Calculated properties

bare 4H-SiC(11-20), recoil ejection of Si from the surface, kick along the outward normal to the Si atom, which has 3 Si-C bonds to the surface and lies 0.23 Å below the highest atom, 1.07 nm² cell at 0 K, one trajectory after a recoil of 14.0 eV; r²SCAN molecular dynamics; Si height change z(5.59 fs) − z(0) 0.54 Å; Si height change z(11.55 fs) − z(0) 1.07 Å; Si height change z(16.89 fs) − z(0) 1.52 Å; Si height change z(23.88 fs) − z(0) 2.05 Å; Si height change z(32.11 fs) − z(0) 2.58 Å; Si height change z(42.21 fs) − z(0) 3.08 Å